{"formula": "B3N2As", "sg": "P3m1", "case": "neutral B-on-As antisite (site 2 of 2), 48-atom cell", "xc": "HSE", "DOS within ~0.4 eV of EF [states/eV per atom]": 0.036}
{"formula": "SrAgIn2Sn", "sg": "I4mm", "case": "neutral silver interstitial (Ag_{i}), supercell size: 25 atoms", "xc": "GGA-PBEsol", "DOS within ~0.4 eV of EF [states/eV per atom]": 0.289}
{"formula": "Fe6GaAl", "sg": "P4/mmm", "case": "aluminum-site lead (Pb_{Al}), sublattice concentration 1/4", "xc": "r²SCAN", "DOS within ~0.4 eV of EF [states/eV per atom]": 0.466, "spin polarization ratio near the Fermi energy [%]": -33.72, "M_tot per cell [μ_B]": 58.51, "highest spin magnetic moment among all atomic sites [μ_B]": 2.623}
{"formula": "KCuF3", "sg": "Pm-3m", "xc": "rev-vdW-DF2", "DOS within ~0.4 eV of EF [states/eV per atom]": 0.333}